## Be$_2$Hg$_2$MgSe$_3$Te$_2$ (Cm)
DFT-HSE06 results
remark: doubtful: it includes the strain energy of another functional's geometry
energy of mixing from Hg2Be3Se3Te2 and Hg2Mg3Se3Te2 in the Cm structure: 39.42 meV/atom